DFT results

- the reaction SiH2I2* → SiH2I* + I* on Si-terminated tetragonal MoSi2(112) precovered with 12.1 O per nm², 1.24 nm² cell: rev-vdW-DF2 (remark: not checked against measurements; the surface itself rearranges; the layer has a lower arrangement that the search missed; may include a further rebuilding of the surface) reaction energy relative to isolated adsorbed species, without coadsorbate interactions -0.23 eV
- CH2NHC* → CHNHC* + H* on Ru(10-11): optB88-vdW//rev-vdW-DF2 (remark: not checked against measurements) reaction energy relative to isolated adsorbed species, without coadsorbate interactions -0.16 eV
- reaction Al(CH3CH(CH2)CH3)3Br* + TiBr3* → Al(CH3CH(CH2)CH3)2Br* + Ti(CH3CH(CH2)CH3)Br3* on Al-terminated γ-TiAl(110): optB88-vdW//rev-vdW-DF2 (remark: this method puts whole depositions too far uphill) reaction energy relative to isolated adsorbed species, without coadsorbate interactions -0.37 eV
- hydrogenated amorphous silicon-carbon alloy (a-SiC:H) with 42 at.% H (model composition Si40C44H60), reaction Si-Si + H2O → Si-OH + H-Si of one molecule with one Si-Si bond, mean from a sample of 3 typical bonds: rev-vdW-DF2 on r2SCAN+rVV10 geometries (remark: the same calculation in r2SCAN+rVV10 missed its lab check on reaction energies; the glass is a bond-switching model; many such bonds gave no path) reaction energy relative to the gas-phase molecule and the pristine glass (negative = exothermic) 0.26 eV
- amorphous Si3N4 with 4.3 NH2 and 4.3 NH per nm², reaction NH2* + OctPO3H2 → C8H18O3P* + NH3 (OctPO3H2 = octylphosphonic acid), 2.33 nm² cell: optB88-vdW//r2SCAN+rVV10 (remark: not checked against measurements; its edge-sharing tetrahedra may be unusually reactive; one patch of a glass that a learned potential made; the slab has a lower form) reaction energy from the separated reactants to the separated products, with the surface annealed -1.67 eV
- clean Cu(111), reaction RuO4 → RuO4* (between the inhibitors) at a full inhibitor layer of benzotriazole (bound by benzotriazole → C6H4N3* + ½ H2; 4.7 per nm²), slab cell with a surface area of 1.48 nm²: optB88-vdW//r2SCAN+rVV10 (remark: not checked against measurements; the inhibitors move aside, over an unknown barrier) reaction energy to the adsorbed products, relative to the separated reactants -2.02 eV
- the reaction H2* → 2 H* on Mo(110) precovered with 6.2 Br per nm², 1.12 nm² cell: r2SCAN+rVV10//rev-vdW-DF2 (remark: not checked against measurements) reaction energy relative to isolated adsorbed species, without coadsorbate interactions -1.12 eV
- breakdown of SiCl3CH2CHCH2 already adsorbed on Co/Si-terminated CoSi2(110) into CH2CHCH2* and SiCl3*: RPBE//rev-vdW-DF2 (remark: not checked against measurements) reaction energy relative to isolated adsorbed species, without coadsorbate interactions -0.23 eV